First-principles data

## NiW, (110)-cut slab, ≈9-Å-thick layer
PBE results
work function: 4.39 eV

## trigonal Ga₄TeSe₂S (P3m1), neutral Te antisite on the S site (Te_S), 32-atom cell, chemical potentials of the pure elements
PBE+D4 results
remark: doubtful: it includes the strain energy of another functional's geometry
formation energy: 0.71 eV

## monoclinic TaVO₅ (P2₁/m), (010) slab, film 3.7 angstroms in thickness
PBE results
mean distance to the nearest neighbour: 1.757 Å
distance between the film's outermost nuclei: 2.194 Å
shortest distance between two atoms: 1.619 Å

## tetragonal Ti₂V₂Mn₂FeCo (P4mm)
PBEsol results
net magnetic moment: 0.08 μB per atom

## monoclinic Pb₂ZrTiO₆ (PZT 50/50) (Pm), N incorporated on the O sublattice (N_O) (next to 2 Zr), site fraction 1/18
PBE results
substitution energy: 5.11 eV

## rhombohedral TlBiTe₂ (thallium bismuth telluride) (R-3m), (10-10) slab, film 7.9 angstroms in thickness
r2SCAN results
electron affinity: 4.36 eV

## InAl2Sb3 (I-4m2)
PBEsol results
lattice constant a: 4.446 Å
lattice constant c: 18.81 Å

## monoclinic ordered WS₁.₅Se₀.₅ (P2/m), freestanding sheet, thickness of 4 layers
PBE0@PBE results
ionization potential: 5.37 eV

## zinc blende cadmium selenide, Ag incorporated on the Cd sublattice (Ag_Cd), site fraction 1/16
PBE results
remark: doubtful
net spin moment of the cell: 0.137 μB
largest spin moment on one atom: 0.016 μB

## R-niobium pentoxide
PBE results
calculated band gap: 2.46 eV
expt.: Nb2O5 (phase not stated): band gap = 3.4 eV (n-type)

## rhombohedral In₂CTe (R3m)
PBE results
remark: without LO-TO splitting
highest zone-center phonon frequency: 481 cm⁻¹

## triclinic Ga₃AlAs₂P₂ (P1), Pb incorporated on the Ga sublattice (Pb_Ga) (site 3 of 3), site fraction 1/12
HSE06 results
remark: doubtful
net spin moment of the cell: 0.000 μB
largest spin moment on one atom: 0.000 μB